We ran HSE06 on carbon substituting for oxygen together with added fluorine near the amorphous HfO₂/amorphous In₂O₃ interface (2.3 Å into the amorphous In2O3 from interface 1) (remark: one site in one model; one charge is only metastable; the glass itself may hold the carrier; includes a wider rearrangement of the stack; an unsure charge correction; its depth differs with its charge; this method missed its lab check) and found that its ε(+5/+3) − E_VBM, a-In₂O₃ is 2.60 eV.